- InGaZnO4 in a low-density amorphous state at 5.24 g/cm³, Zn atom (bonded to 4 O; 2.66 Å from the defect) at interstitial H (charge -1; as H on metal; nearest metals Ga at 1.6 Å, Ga at 1.8 Å, Ga at 2.6 Å, Zn at 2.7 Å and Zn at 3.4 Å): LAK on r2SCAN geometries (remark: such values missed their lab check; a learned potential made the glass; usually not the lowest form at this charge) quadrupole coupling C_Q of ⁶⁷Zn 20.8 MHz